We ran r2SCAN on a slab cut parallel to the (001) plane of Y3Ag8 (≈11-Å-thick layer, film plane {210} in the underlying cubic frame) and found that its work function Φ is 4.00 eV.
We ran TASK on SrCaSb(100) (I4/mmm, #139) (t_film = 12.1 Å) and found that its work function Φ is 2.42 eV.
When TiVW(100) (P4/nmm, #129) (t_film = 6.2 Å) is calculated with PBEsol, the work function Φ is 3.85 eV.
We ran PBEsol on a slab cut parallel to the (001) plane of Cu3V2O8 (≈12-Å-thick layer) and found that its work function Φ is 6.52 eV.
When CaMgIn(100) (P4/nmm, #129) (t_film = 13.3 Å) is calculated with r2SCAN, the work function Φ is 3.26 eV.
We ran HSE06 on FeCoGa(100) (I4mm, #107) (t_film = 5.7 Å) (remark: doubtful) and found that its work function Φ is 4.14 eV.
When the (110) surface of Ba2AuCu (Amm2) (9.7 Å film) is calculated with PBEsol, the work function Φ is 2.48 eV.
When MgLa2(001) (Cmcm, #63) (t_film = 8.6 Å) is calculated with HSE12s (remark: doubtful: the cells may differ in a second way, such as a distortion that only some of them made, so their differences needn't come from the stated change), the work function Φ is 3.08 eV.
We ran HSE06 on Sr2Au(001) (Pnnm, #58) (t_film = 6.7 Å) and found that its work function Φ is 2.71 eV.
We ran HISS on TiNb10(001) (C2/m, #12) (t_film = 18.5 Å) and found that its work function Φ is 3.64 eV.
When the (010) surface of Mg4La2IrRh (Amm2) (10.4 Å film) is calculated with r2SCAN, the work function Φ is 3.13 eV.
When Cu2P(101) (P4/nmm, #129) (t_film = 12.2 Å) is calculated with PBEsol, the work function Φ is 4.56 eV.
We ran LDA on Ca2YAu3(010) (Cmmm, #65) (t_film = 15.2 Å) and found that its work function Φ is 2.33 eV.
When La5Zn4Al(101) (P4/mmm, #123) (t_film = 10.9 Å) is calculated with r²SCAN+SOC, the work function Φ is 3.11 eV.
When Pt2Zn4AlSi(11-20) (P-6m2, #187) (t_film = 8.4 Å) is calculated with PBEsol, the work function Φ is 4.70 eV.
When the (001) surface of Ru5Ir6Co (Immm) (17.0 Å film) is calculated with PBEsol, the work function Φ is 5.38 eV.